First-principles data

We ran optB88-vdW//rev-vdW-DF2 on the step with initial state cyclo[C(C)CHCHCHCH]* and final state CHCHCHCHCC* on Rh (100) (remark: the same calculation in rev-vdW-DF2 missed its lab check) and found that its activation energy (E<sub>a</sub>) relative to the adsorbed reactant state is 0.83 eV.

We ran RPBE//rev-vdW-DF2 on the reaction Ir(CH2CHCHCH2)(Cp)* → Ir(Cp)* + CH2CHCHCH2* on Ir(211) precovered with 7.7 NH per nm² (periodic surface cell of 1.82 square nanometres) (remark: the barrier may be too high, as the path starts above the reactants' lowest state; the reactant is unbound in this method, so this means little) and found that its activation energy (E<sub>a</sub>) relative to the adsorbed reactant state is 0.32 eV.

We ran RPBE//rev-vdW-DF2 on the reaction Ru(CH2CHCH2)2(cod)* → Ru(CH2CHCH2)(CH2CHCH)(cod)* + H* on Ru(0001) precovered with 10.1 H per nm² (1.59 nm² cell, cod: 1,5-cyclooctadiene) (remark: the search may have missed a lower arrangement of the layer; the barrier may be too low, as DFT didn't follow the whole path; the reactant is unbound in this method, so this means little) and found that its activation energy (E<sub>a</sub>) relative to the adsorbed reactant state is 0.76 eV.

We ran rev-vdW-DF2 on the ring-opening step cyclo[C(CH)CHCHCHCH]* → CHCHCHCHCCH* on Hf/N-terminated HfN(100) (remark: this method missed its lab check) and found that its activation energy (E<sub>a</sub>) relative to the adsorbed reactant state is 1.45 eV.

When the reaction Al(CH3CH(CH2)CH3)2Cl* → Al(CH3CH(CH2)CH3)2* + Cl* on Al-terminated Ni2Al3(10-11) is calculated with optB88-vdW//rev-vdW-DF2 (remark: the same calculation in rev-vdW-DF2 missed its lab check), the activation energy (E<sub>a</sub>) relative to the adsorbed reactant state is 0.33 eV and the transition-state energy referenced to the vapour-phase reactant is -1.79 eV.

We ran rev-vdW-DF2 on the reaction Si3H8* → SiH3SiHSiH3* + H* on Si-terminated Mo3Si(110) precovered with 3.7 PF3 per nm² (1.35 nm² cell) (remark: this method missed its lab check on clean surfaces' barriers; the layer rearranges into a higher form than its reference, and a lower one may exist; the barrier may be too high, as the path starts above the reactants' lowest state) and found that its activation energy (E<sub>a</sub>) relative to the adsorbed reactant state is 0.84 eV and its activation energy of the reverse reaction from the separately adsorbed products is 0.95 eV.

We ran r2SCAN+rVV10//rev-vdW-DF2 on the reaction Al(Me-amd)I* → AlI* + Me-amd* on Al-terminated NiAl(100) (Me-amd: N,N'-dimethylacetamidinate) (remark: the same calculation in rev-vdW-DF2 missed its lab check) and found that its activation energy (E<sub>a</sub>) relative to the adsorbed reactant state is 0.73 eV.

When the reaction Zr(CH3C(CH2)CH3)CpCl2* → ZrCpCl2* + CH3C(CH2)CH3* on Al-terminated D023-ZrAl3(110) is calculated with optB88-vdW//rev-vdW-DF2 (remark: the same calculation in rev-vdW-DF2 missed its lab check; a bond is so stretched that an adsorbate may be little more than its pieces), the activation energy (E<sub>a</sub>) relative to the adsorbed reactant state is 0.25 eV.

We ran r2SCAN+rVV10//rev-vdW-DF2 on the reaction Al(C2H5)3* → Al(C2H5)2* + C2H5* on Al/Sc-terminated Al3Sc(111) precovered with 2.5 Me-amd per nm² (2.03 nm² cell, Me-amd: N,N'-dimethylacetamidinate) (remark: the same calculation in rev-vdW-DF2 missed its lab check on clean surfaces' barriers; the layer rearranges into a higher form than its reference, and a lower one may exist) and found that its activation energy (E<sub>a</sub>) relative to the adsorbed reactant state is 0.80 eV and its transition-state energy referenced to the vapour-phase reactant is 0.00 eV.

When the reaction NiCp(NO)* → Ni(NO)* + (Cp)* on Si-terminated NiSi2(111) precovered with 2.6 N(CH3)2 per nm² (1.15 nm² cell) is calculated with r2SCAN+rVV10//rev-vdW-DF2 (remark: the same calculation in rev-vdW-DF2 missed its lab check on clean surfaces' barriers), the activation energy (E<sub>a</sub>) relative to the adsorbed reactant state is 0.46 eV, the transition-state energy referenced to the vapour-phase reactant is -1.04 eV and the transition-state energy relative to that on the clean surface, both referenced to the gas phase is 0.42 eV.

When the reaction CH3CH2I* → C2H5* + I* on Mo(110) precovered with 2.3 (EtCp) per nm² (1.75 nm² cell) is calculated with r2SCAN+rVV10//rev-vdW-DF2 (remark: the same calculation in rev-vdW-DF2 missed its lab check on clean surfaces' barriers; the barrier may be too high, as the path starts above the reactants' lowest state; the barrier may be too low, as DFT didn't follow the whole path), the activation energy (E<sub>a</sub>) relative to the adsorbed reactant state is 0.28 eV and the activation energy of the reverse reaction from the separately adsorbed products is 2.43 eV.

When the bond-breaking step that turns adsorbed SiFCH3 into adsorbed SiCH3 plus fluorine adatom on Si/Ti-terminated Ti5Si3(0001) is calculated with optB88-vdW//rev-vdW-DF2 (remark: the same calculation in rev-vdW-DF2 missed its lab check; the program warned about an electronic state; the barrier may be too low, as DFT didn't follow the whole path), the activation energy (E<sub>a</sub>) relative to the adsorbed reactant state is 0.13 eV.

When the reaction Ti(CH3CH(CH3)O)2* → Ti(CH3CH(CH2)O)(CH3CH(CH3)O)* + H* on Si/Ti-terminated C54-TiSi2(131) (axes a < b < c) is calculated with rev-vdW-DF2 (remark: this method missed its lab check; the barrier may be too low, as DFT didn't follow the whole path), the activation energy (E<sub>a</sub>) relative to the adsorbed reactant state is 0.83 eV.

We ran rev-vdW-DF2 on the reaction Mo(N(CH3)2)4* → Mo(N(CH3)2)3* + N(CH3)2* on Si-terminated tetragonal MoSi2(112) precovered with 3.6 N(CH3)2 per nm² (periodic surface cell of 1.65 square nanometres) (remark: this method missed its lab check on clean surfaces' barriers) and found that its activation energy (E<sub>a</sub>) relative to the adsorbed reactant state is 1.50 eV and its transition-state energy referenced to the vapour-phase reactant is 0.77 eV.

When the formation of Ta(CH<sub>3</sub>)<sub>2</sub>Cl<sub>2</sub>* and CH<sub>3</sub>* from Ta(CH<sub>3</sub>)<sub>3</sub>Cl<sub>2</sub>* on the Al-terminated (110) face of Al<sub>3</sub>Ta precoated with aluminum at 17.2 at./nm² (periodic surface cell of 1.4 square nanometres) is calculated with rev-vdW-DF2 (remark: this method missed its lab check on clean surfaces' barriers; DFT didn't follow the whole path), the activation energy (E<sub>a</sub>) relative to the adsorbed reactant state is 0.67 eV and the transition-state energy referenced to the vapour-phase reactant is 0.18 eV.

We ran optB88-vdW//rev-vdW-DF2 on the reaction Al(CH3)2Cl* → Al(CH3)2* + Cl* on Al-terminated θ-CuAl2(001) precovered with 2.2 dmap per nm² (1.83 nm² cell, dmap: 1-dimethylamino-2-propoxide) (remark: the same calculation in rev-vdW-DF2 missed its lab check on clean surfaces' barriers; the surface itself rearranges; getting through the layer probably has a higher barrier) and found that its activation energy (E<sub>a</sub>) relative to the adsorbed reactant state is 0.35 eV and its transition-state energy referenced to the vapour-phase reactant is -1.14 eV.

When the reaction AlHF* → AlF* + H* on Al/Ru-terminated RuAl(110) is calculated with r2SCAN+rVV10//rev-vdW-DF2 (remark: the same calculation in rev-vdW-DF2 missed its lab check; the slab's lower magnetic state isn't used; the top lies below the separated reactants or products), the activation energy (E<sub>a</sub>) relative to the adsorbed reactant state is 0.04 eV.

When SiHCl<sub>3</sub>* → SiCl<sub>3</sub>* + H* on Cl-precovered, Si-terminated NbSi<sub>2</sub>(10-12) (9.1 Cl/nm²) (periodic surface cell of 1.53 square nanometres) is calculated with r2SCAN+rVV10//rev-vdW-DF2 (remark: the same calculation in rev-vdW-DF2 missed its lab check on clean surfaces' barriers; the surface itself rearranges; the layer rearranges into a lower form than its reference; an adsorbed state may be short-lived; the layer has a lower arrangement that the search missed; counts from the reactant's rearranged layer; the top may be too high, as its layer is in a higher form than the reactant's; the search may have missed a lower arrangement of the layer; may include a further rebuilding of the surface), the activation energy (E<sub>a</sub>) relative to the adsorbed reactant state is 1.89 eV.

When the reaction Ni(CH3CH(CH3)NCHCHNC(CH3)CH3)(iPr-dad)* → Ni(iPr-dad)* + CH3CH(CH3)NCHCHNC(CH3)CH3* on Ni/Si-terminated NiSi(010) (axes b < a < c) (iPr-dad: 1,4-diisopropyl-1,4-diazabutadiene) is calculated with RPBE//rev-vdW-DF2 (remark: may include a sideways shift of the top layer, which this method favours; the top lies below the separated reactants or products), the activation energy (E<sub>a</sub>) relative to the adsorbed reactant state is -0.11 eV.

We ran RPBE//rev-vdW-DF2 on the surface reaction SiBr<sub>3</sub>N(CH<sub>3</sub>)<sub>2</sub>_ads → N(CH<sub>3</sub>)<sub>2</sub>_ads + SiBr<sub>3</sub>_ads on Mo<sub>5</sub>Si<sub>3</sub>(110), Si termination (remark: only an estimate, as no saddle converged; further bonds break past the saddle; the reactant is unbound in this method, so this means little) and found that its activation energy (E<sub>a</sub>) relative to the adsorbed reactant state is 0.35 eV.

When CH<sub>3</sub>NCCH* → CH<sub>3</sub>N* + CHC* on the Sc/Si-terminated ScSi(010) surface (lattice parameters c < a < b) is calculated with RPBE//rev-vdW-DF2, the activation energy (E<sub>a</sub>) relative to the adsorbed reactant state is 1.49 eV.

When Ta(CH<sub>3</sub>)<sub>3</sub>Cl<sub>2</sub>* → Ta(CH<sub>3</sub>)<sub>3</sub>Cl* + Cl* on H-precovered, Si-terminated TaSi<sub>2</sub>(10-12) (13.8 H/nm²) (periodic surface cell of 1.53 square nanometres) is calculated with RPBE//rev-vdW-DF2 (remark: the surface itself rearranges; the reactant is unbound in this method, so this means little), the activation energy (E<sub>a</sub>) relative to the adsorbed reactant state is 1.26 eV.

When the reaction tmm* → CH2C(CH)CH2* + H* on Al/Cu-terminated η2-CuAl(001) (axes b < c < a) (tmm: trimethylenemethane) is calculated with RPBE//rev-vdW-DF2, the activation energy (E<sub>a</sub>) relative to the adsorbed reactant state is 2.03 eV.

When the reaction NiCl2* → NiCl* + Cl* on Ni-terminated δ-Ni2Si(100) (axes b < a < c) precovered with 9.6 O per nm² (1.05 nm² cell) is calculated with rev-vdW-DF2 (remark: this method missed its lab check on clean surfaces' barriers; the surface itself rearranges; an adsorbed state may be short-lived; it may split as it lands; the layer has a lower arrangement that the search missed; the barrier may be too high, as the path starts above the reactants' lowest state; the layer rearranges into a higher form than its reference, and a lower one may exist; may include a further rebuilding of the surface; the saddle is mainly another motion than the bond's breaking), the activation energy (E<sub>a</sub>) relative to the adsorbed reactant state is 0.46 eV.